Computed values

According to MACE-MPA-0 (machine-learned potential), InLi7O4 (C2/m) has a min. optical phonon freq. at Γ (imag. as negative) of -204.4 cm⁻¹.
At the PET-OMat-S (machine-learned potential) level, RbKLa2S4 (C2/m) shows a min. optical phonon freq. at Γ (imag. as negative) of 65.37 cm⁻¹.
At the PBE+D3 level, a two-dimensional crystal of bismuth tellurochloride (uniaxial ε = -1.6% along the shortest lattice translation) shows a min. optical phonon freq. at Γ (imag. as negative) of 96.53 cm⁻¹.
According to DFT (PBE), a two-dimensional crystal of SnMoTe4 has a min. optical phonon freq. at Γ (imag. as negative) of 18.10 cm⁻¹.